The (110) surface of Ti2TaSn (P4/mmm) (7.2 Å film) was studied in WC (remark: doubtful: it includes the strain energy of another functional's geometry), where its surface energy per unit area equals 1.8 J m⁻².

The v$_{\mathrm{Ru}}^{0}$ defect in Ba$_3$Ru$_2$BiO$_9$ (P$\bar{3}$m1) (30-atom supercell, elemental reference states) was studied in PBEsol, where its formation energy E$_f$ equals 3.6 eV.

Within PET-OMat-S (machine-learned potential), the v$_{\mathrm{Ti}}^{0}$ defect (7-fold site) in Ti$_4$Ir$_2$Co (R$\bar{3}$m) (28-atom supercell, elemental reference states) is found to have a formation energy E$_f$ of 2.4 eV.

Within r2SCAN, a (101) slab of La$_2$NiGa$_{10}$ (I4/mmm) (4.2 Å slab) is found to have a surface energy per unit area of 1.0 J m⁻².

The (110) surface of Pb5SnS6 (P2/m) (7.2 Å film) was studied in r2SCAN, where its mean nearest-neighbour distance equals 2.690 Å, its extent of the slab's atomic coordinates along the surface normal equals 6.274 Å and its minimum distance between any two atoms equals 2.553 Å.

Within r2SCAN, the Se$_{\mathrm{O}}$ defect (site 3 of 6) in ZnIn$_2$VO$_6$ (P1) (1 in every 18 substituted) is found to have an energy of substitution of 3.5 eV.

Within PBEsol+DMFT, the As$_{\mathrm{P}}$ defect in Ni$_2$PO$_5$ (Fddd) (1 in every 4 substituted) is found to have a largest paramagnetic-state d-shell local moment at long times of 1.517 μ_B and a largest instantaneous d-shell moment m$_{inst}$ of 1.705 μ_B.

The Pt$_{\mathrm{Pd}}$ defect in ScPd$_2$Zn$_3$ (P6/mmm) (25% Pt doping) was studied in r2SCAN, where its mean density of states in a window of roughly ±0.4 eV centred on E$_F$ equals 0.507 states/eV per atom.